{"compound": "CaLi2GeSe4", "space_group": "I-42m", "system": "(110)-oriented surface", "method": "r2SCAN+rVV10", "surface energy γ [J/m²]": 0.51}
{"compound": "Zr5Si3B", "space_group": "P6_3/mcm", "method": "DFT-r2SCAN", "net spin moment [μB/atom]": 0.00}
{"compound": "Heusler SnTiRu2", "space_group": "Fm-3m", "method": "DFT-r2SCAN", "ΔE_f [eV atom⁻¹]": -0.65}
{"compound": "barium thorium oxide BaThO3", "space_group": "Pnma", "method": "DFT-r2SCAN", "elongation of the equilibrium crystal shape": 1.01, "flatness of the equilibrium crystal habit": 1.01, "dominant facet family's share of the equilibrium crystal shape (ECS) area [%]": 35, "area-weighted mean surface energy from the Wulff construction [J/m²]": 0.912, "formation energy of a 5-nanometer particle [eV atom⁻¹]": -3.491, "sphericity of the Wulff shape": 0.92}
{"compound": "titanium tantalum carbide TiTa3C4", "space_group": "Pm-3m", "system": "single copper impurity atom", "method": "DFT-r2SCAN", "ΔH_sol(Cu) [eV]": 2.77, "dissolution energy of copper at saturation [eV]": 2.77, "change in supercell volume due to one Cu atom [Å3]": 8.3, "ΔH_sol(saturation) − ΔH_sol(elemental reference) [eV]": 0.00}
{"compound": "Ca8Mg8SiO32As7F8", "space_group": "C2", "method": "r2SCANh", "volumetric mass density [g/cm³]": 3.73, "energy above the convex hull of competing phases [meV per atom]": 24}
{"compound": "intermetallic KAu2Cd3", "space_group": "C2/m", "method": "DFT-r2SCAN", "bulk modulus B [GPa]": 37}
{"compound": "iron cobalt germanide Fe14CoGe", "space_group": "Cmmm", "method": "DFT-r2SCAN", "bulk modulus B [GPa]": 174}
{"compound": "zirconium copper arsenide Zr2CuAs", "space_group": "P2_1/m", "system": "(100)-oriented surface", "method": "DFT-r2SCAN", "WF [eV]": 4.13}
{"compound": "ZnXe7I8F56", "space_group": "C2/m", "system": "(130)-oriented surface", "method": "r2SCAN+rVV10", "surface energy γ [J/m²]": 0.16}
{"compound": "barium strontium uranium oxide BaSr4U3O14", "space_group": "Cmce", "method": "DFT-HSE06", "theoretical smallest direct band-gap energy E_g,dir [eV]": 4.06, "volumetric mass density [g/cm³]": 6.67, "energy above the convex hull of competing phases [meV per atom]": -4}
{"compound": "mercury indium gallium sulfide HgInGaS4", "space_group": "I-4", "method": "r2SCAN+rVV10", "ΔE_f [eV atom⁻¹]": -0.64}
{"compound": "barium indium oxide BaIn2O4", "space_group": "Pnma", "method": "DFT-r2SCAN", "area-weighted mean surface energy from the Wulff construction [J/m²]": 1.065, "dominant facet family's share of the equilibrium crystal shape (ECS) area [%]": 32, "flatness of the equilibrium crystal habit": 1.12, "elongation of the equilibrium crystal shape": 1.09, "sphericity of the Wulff shape": 0.94, "formation energy of a 5-nanometer particle [eV atom⁻¹]": -2.049}
{"compound": "terbium nickel arsenide TbNiAs", "space_group": "P-6m2", "system": "(10-11)-oriented surface", "method": "RPBE", "RPBE adsorption energy of H [eV]": -0.92, "energy of adsorption of CH3 (GGA-RPBE) [eV]": 0.03, "DFT-RPBE adsorption energy of atomic hydrogen minus that of CH3 [eV]": -0.95}
{"compound": "L12 ScAl3", "space_group": "Pm-3m", "system": "(111) surface", "method": "DFT-r2SCAN", "WF [eV]": 4.37}
{"compound": "MgSn(BO3)2", "space_group": "R-3", "method": "DD-r2SCANH with spin-orbit coupling", "difference between the lowest direct and fundamental band gaps (E_dir − E_g) in DD-r2SCANH [eV]": 0.09}
{"compound": "tin molybdenum oxide Sn2MoO6", "space_group": "P4_2/mnm", "method": "DFT-HSE06", "theoretical smallest direct band-gap energy E_g,dir [eV]": 1.91, "theoretical electronic band gap E_g with SOC included [eV]": 1.91}
{"compound": "Ag2PtF6", "space_group": "R-3", "method": "r2SCAN+D4", "net spin moment [μB/atom]": 0.00}
{"compound": "copper germanide Cu5Ge2", "space_group": "Cmcm", "system": "C_i", "method": "DFT-r2SCAN", "remark": "sensitive to the k-mesh", "binding energy of a single interstitial C atom [eV]": -2.72}
{"compound": "intermetallic PtZn2Ga", "space_group": "P6_3/mmc", "method": "DFT-r2SCAN", "net spin moment [μB/atom]": 0.00}
{"compound": "Mg2SeS", "space_group": "P-4m2", "method": "r2SCANh", "theoretical smallest direct band-gap energy E_g,dir [eV]": 4.03, "theoretical electronic band gap E_g with SOC included [eV]": 3.93, "volumetric mass density [g/cm³]": 2.72, "energy above the convex hull of competing phases [meV per atom]": 26}
{"compound": "sodium molybdenum nitride NaMoN2", "space_group": "Pbca", "system": "(100)-oriented surface", "method": "DFT-r2SCAN", "surface energy γ [J/m²]": 0.78}
{"compound": "lanthanum magnesium nickel boride LaMgNi3B", "space_group": "P6/mmm", "method": "r2SCAN+rVV10", "net spin moment [μB/atom]": 0.00}
{"compound": "intermetallic LaScIr", "space_group": "P4/nmm", "system": "(001)-oriented surface", "method": "r2SCAN+rVV10", "surface energy γ [J/m²]": 1.19}